Computed values

crystal	method	remark	result
amorphous tin-tellurium (11 at.% Sn and 89 at.% Te)	r²SCAN+rVV10	a learned potential made the glass; this method failed its lab check; its conductivities tend to be low	Allen-Feldman thermal conductivity (600 K) 0.161 W/(m K)
amorphous Hf77Ti13Si10 oxide	r²SCAN+rVV10	a learned potential made the glass; this method failed its lab check; its conductivities tend to be low	Allen-Feldman thermal conductivity (100 K) 0.381 W/(m K); Allen-Feldman thermal conductivity (150 K) 0.530 W/(m K); Allen-Feldman thermal conductivity (200 K) 0.645 W/(m K); Allen-Feldman thermal conductivity (250 K) 0.730 W/(m K); Allen-Feldman thermal conductivity (400 K) 0.870 W/(m K); Allen-Feldman thermal conductivity (500 K) 0.915 W/(m K)